PBEsol run on titanium phosphide (Ti3P) [Cmcm, No. 63] finished: density = 4.82 g/cm3, E_hull (compound itself excluded from the hull) = 35 meV atom⁻¹, DOS at the Fermi level = 0.90 per eV per atom [experiment: Ti3P (P42/n): density 4.64 g/cm³ (X-ray)]
r²SCAN+rVV10 with HSE06 band edges run on R-3m RbLuS2 (10-14) covered by R-3 Te4O9 (0001) finished: hole barrier from the film into the substrate = -2.01 eV, electron barrier from the substrate into the film = -1.63 eV
r²SCAN run on TaNiB [P-62m] finished: V/N = 10.9 Å³ per atom
r²SCAN+rVV10 run on L12 ZrAl3, partner: Al(001), face: (0 0 1) finished: r2SCAN+rVV10 work of adhesion W_ad with Al(001) = 3.02 J m-2, ratio of work of adhesion to work of cohesion for the interface with Al(001) (DFT, r2SCAN+rVV10) = 1.23